Crystal; Space group; Case; Theory; Remark; Specific surface energy [J/m2]
WNi3; I4/mmm; (100) surface, 7.1 Å film; HSE06; doubtful: it includes the strain energy of another functional's geometry; 2.82
Ga1 In3 Mg4(110) slab; P4/mmm; d_slab = 11.3 Å; HSE12; doubtful: it includes the strain energy of another functional's geometry; 0.67
Ge1 Se2 Te3 Y6(010) slab; C2/m; d_slab = 18.6 Å; HSE06; doubtful: it includes the strain energy of another functional's geometry; 0.79
In3 Mg3 Pt2 Rh1(10-10) slab; P-62m; d_slab = 20.0 Å; r2SCAN; doubtful: it includes the strain energy of another functional's geometry; 1.15
PdNi3In6; P3m1; (11-20) surface, 8.8 Å film; BEEF-vdW; doubtful: it includes the strain energy of another functional's geometry; 0.81
Fe5Ni7; C2/m; (100) surface, 10.5 Å film; PBEsol; -; 2.75
RbLiCl2; P4/nmm; (100) surface, 11.8 Å film; PET-MAD-S 1.6 (machine-learned potential); -; 0.22
Au1 Ga1 Se2(101) slab; I-42m; d_slab = 15.4 Å; WC; doubtful: it includes the strain energy of another functional's geometry; 0.32
Ag1 Mg6 Pt5(001) slab; P2/m; d_slab = 20.5 Å; HSE06; doubtful: it includes the strain energy of another functional's geometry; 1.29
ThCr2Si2-type RbCo2Se2; I4/mmm; (100) surface, 7.6 Å film; r2SCAN+rVV10; -; 0.59
Au5 Sb2 Sn2(010) slab; C2/m; d_slab = 4.4 Å; PBEsol; doubtful: the cells may differ in a second way, such as a distortion that only some of them made, so their differences needn't come from the stated change; 0.42
Al1 In2 Zr1(100) slab; I4/mmm; d_slab = 8.2 Å; PBEsol; -; 1.46
Co1 Fe2 Ni3(11-20) slab; P-3m1; d_slab = 4.9 Å; PBEsol; -; 2.71
SrFeB; P4/nmm; (100) surface, 3.7 Å film; PET-OMat-S (machine-learned potential); -; 1.17
Mn1 Rh2 Zr1(110) slab; Fm-3m; d_slab = 4.4 Å; HSE06; doubtful: it includes the strain energy of another functional's geometry; 1.88
Al5 Au1 Ru4(110) slab; P4/mmm; d_slab = 8.6 Å; MACE-MPA-0 (machine-learned potential); -; 1.90